Computed values

crystal	symmetry	case	theory	remark	result
bare α-quartz SiO2(0001), closed by siloxane bridges	-	recoil ejection of Si from the surface, individual trajectory of silicon recoiling perpendicularly outward from 0.63 Å below the slab's highest atom, initial kinetic energy 26.31 eV, 4 Si–O bonds to the surface, 0 K, 1.44 nm² cell	r2SCAN molecular dynamics	-	strongest attractive force pulling the silicon atom back towards the surface 9.25 eV/Å; upward displacement of the Si atom at maximum force 1.79 Å; exit angle relative to the surface normal as the silicon breaks free 7 deg; tangential kinetic energy of the silicon atom as it breaks free of the surface 0.02 eV; kinetic energy Ek of the slab as the silicon atom comes free of the surface 2.02 eV; max. displacement in the slab as the Si gets clear 1.22 Å
low-density a-InGaZnO4 model with ρ = 5.24 g·cm⁻³	-	O vacancy (charge +1; the missing O was bonded to 2 In and 1 Zn; nearest metals In at 2.0 Å, In at 2.0 Å, Zn at 2.2 Å, Zn at 3.1 Å and Ga at 3.1 Å)	HSE06 on r2SCAN geometries	not checked against measurements; a learned potential made the glass; this form is never the stable one in HSE06	RMS field spread σB of the whole In, Ga and H EPR hyperfine pattern about its center of gravity 363.9 mT; standard deviation of the complete electron paramagnetic resonance line shape from hyperfine coupling to all indium, gallium and hydrogen nuclei but the single largest contributor 103.0 mT; fractional spin participation ratio in a supercell of approximately 170 atoms 0.045
binding of C2O4²⁻ to [Co(C2O4)(H2O)4] in water to give [Co(C2O4)2(H2O)2]²⁻ and 2 H2O	-	ligand, in any protonation state: oxalate	r2SCAN-D4/SMD//B3LYP-D4 with 12 explicit outer waters	the same calculation in ωB97M-V/SMD missed its lab check; the method's mean absolute error on like measurements is 1.9 log units	common logarithm of the equilibrium binding constant at 25 °C 1.7
Σ41 (540)[001] symmetric tilt grain boundary in diamond-cubic Si	-	-	HSE06	from thin grains and few k-points, so it can be tenths of an eV off; may depend on the cell's size	theoretical forbidden gap 0.97 eV; highest occupied level minus bulk valence band maximum 0.14 eV; lowest unoccupied level with respect to the bulk conduction band bottom -0.03 eV
hydroxylated monoclinic HfO2(-111), with 2.3 terminal OH and 2.3 bridging OH per nm²	-	C atom (bonded to 2 O, and to O and Hf of the surface) of intact adsorbed CO2, coverage 0.76 per nm²	r2SCAN ΔSCF on r2SCAN+rVV10 geometries	not checked against measurements; at best metastable, as a reacted form is lower; less sure, as electrons probably drifted into a level that the hole pulls down	shift in C 1s core ionisation energy relative to carbon attached to 2 O in CO2 gas -2.83 eV; screening contribution to the C 1s binding energy shift with respect to C bound to 2 O atoms in gaseous CO2 -2.87 eV
adsorbate-free Ru(0001)	-	surface Ru atom (bonded to H and 9 Ru; level with the adsorbate-free surface's top heavy atom; one of 2 alike) beside reacted trisilylamine (split into H6NSi3 (on Ru) and 3 × H (on Ru)), at a coverage of 0.99/nm²	r2SCAN on r2SCAN+rVV10 geometries	other products may be lower	Bader effective charge of ruthenium in the ground state 0.04 e; net Bader charge of the core-ionized ruthenium atom, core-hole charge included -0.25 e
[Mg(C2O4)(H2O)4](aq)	-	octahedral, singlet, ligand bound by 2 carboxyl O; ligand, in any protonation state: oxalate	B3LYP-D4/C-PCM with no outer waters	-	length of the O–H bond to the most positive H atom 0.971 Å; vibrational ZPE 322.3 kJ mol⁻¹; magnesium coordination number (CN) 6
alpha-Al2O3	R-3c	interstitial Ge, in the lowest form on its migration path	GGA-PBEsol	a rival form or path lies close; not checked against measurements	lowest diagonal component of the elastic dipole tensor in its principal axes, for charge state +4 and a Fermi level at the valence band edge (positive if it swells the crystal) 9.4 eV; elastic dipole P_mid (intermediate eigenvalue, positive for outward expansion of the crystal), charge +4, EF = VBM 11.0 eV; highest principal component of the elastic dipole tensor, P_max (charge state +4, Fermi level at the valence band maximum, positive for expansion of the host) 56.2 eV
Al(C2H5)3F adsorbed on the Al/Rh-terminated RhAl(110) surface	-	-	rev-vdW-DF2	a bond is so stretched that an adsorbate may be little more than its pieces	adsorbate net charge from Bader charge analysis -0.28 e; adsorbate-induced work function change, one adsorbate per 1.01 nm² -0.77 eV; largest harmonic frequency of the adsorbed species 3006 cm⁻¹
β-trisilicon tetranitride	-	oxygen-for-nitrogen substitution (O_N), charge -2, spin 1/2, on the N site with 3 Si at a mean 1.74 Å, about C1 symmetry, nucleus: N with 3 Si at 1.73 to 1.78 Å, 1.78 Å from the atom with the most spin	DD-PBE0 on HSE06 geometries	this charge is never the stable one	a_iso(¹⁴N) 42.3 MHz; ¹⁴N dipolar HFCC A_dip (A∥ = A_iso + 2A_dip) 2.06 MHz; ¹⁴N NQCC -2.16 MHz; ∫(ρ↑ − ρ↓) dV over the atom's Voronoi cell 0.060 electrons
SiH4 adsorbed on bare θ-TaN(0001), ending in Ta	-	coverage 1.12 per nm², reacted: split into SiH3 (on Ta) and H (on Ta), 1 Si-H bond opened	vdW-DF2	the same calculation in r2SCAN+rVV10 missed its lab check; the surface is metastable, as it has a lower form; other products may be lower	reactive adsorption energy E_ads vs. gas-phase adsorbate (more negative = stronger binding) -2.79 eV
clean molybdenum (110) surface	-	reaction CF3C2H4SH → C3H4F3S* + H* (by C-H scission), 1.12 nm² surface unit cell	r2SCAN+rVV10	this method missed its lab check on barriers	activation barrier relative to the adsorbed state 0.59 eV; ETS relative to the separated reactants -1.32 eV
amorphous In-Ga-Zn-O (In:Ga:Zn = 1:1:2)	-	In atom (neighbours O at 2.08, 2.11, 2.13, 2.17, 2.21 and 2.27 Å; nearest metal Ga at 2.89 Å), quenched structure 1, no defects	r2SCAN ΔSCF	not checked against measurements; a learned potential made the glass	In 3d core-level shift (CLS) from the mean In binding energy in the pristine film -0.61 eV
the gas-phase reaction Fe(cod)(CO)3 → Fe(CO)3 + cod	-	cod: 1,5-cyclooctadiene	a collision-limit estimate on PBE0-D3(BJ)	not checked against measurements	log₁₀ of the upper-bound high-pressure-limit rate coefficient in s⁻¹ at 200 °C 1.0; log₁₀ of the upper-bound high-pressure-limit rate coefficient in s⁻¹ at 300 °C 4.6; log₁₀ of the upper-bound high-pressure-limit rate coefficient in s⁻¹ at 400 °C 7.1
Al2Ti	Cmmm	antisite disorder, S_LRO = 0.74, versus 1 for the ordered crystal and 0 for random site occupancy	r2SCAN on PBEsol geometries	run without spin, though such a defect may be magnetic	density of states at the Fermi level 0.55 states/(eV atom); energy per atom relative to the perfect crystal 0.114 eV/atom